DFT results

tetragonal MgBaLi2N2 [P-4m2, tetragonal]; r²SCAN; bulk elastic modulus 68 GPa
LaGa2 [P6/mmm]; r²SCAN; bulk elastic modulus 73 GPa
cubic Ga2MnTc [Fm-3m, cubic]; r²SCAN; bulk elastic modulus 157 GPa
orthorhombic PtPdS2 [Pmmm, orthorhombic]; r²SCAN; bulk elastic modulus 125 GPa
tetragonal ScSr2O3I [P4/nmm, tetragonal]; r2SCAN+rVV10; bulk elastic modulus 47 GPa
orthorhombic Ga3Pt5 [Pbam, orthorhombic]; GGA-PBE; bulk elastic modulus 183 GPa
orthorhombic Co2ReVSi2 [Imm2, orthorhombic]; r²SCAN; bulk elastic modulus 287 GPa
orthorhombic PtCs2O2 [Immm, orthorhombic]; r²SCAN; bulk elastic modulus 60 GPa
tetragonal Ti2Sm2O5S2 [I4/mmm, tetragonal]; GGA-PBE; bulk elastic modulus 129 GPa
hexagonal BiBaRb [P6_3/mmc, hexagonal]; r2SCAN+rVV10; bulk elastic modulus 23 GPa
TaPt3 [Pmmn]; GGA-PBE; bulk elastic modulus 261 GPa
trigonal La2PI2 [P-3m1, trigonal]; r2SCAN+rVV10; bulk elastic modulus 28 GPa
hexagonal PtTaSi [P-62m, hexagonal]; r²SCAN; bulk elastic modulus 238 GPa
monoclinic OsSbS [P2_1/c, monoclinic]; r²SCAN; bulk elastic modulus 160 GPa
orthorhombic CoCu2O3 [Pmmn, orthorhombic]; r2SCAN+U; bulk elastic modulus 114 GPa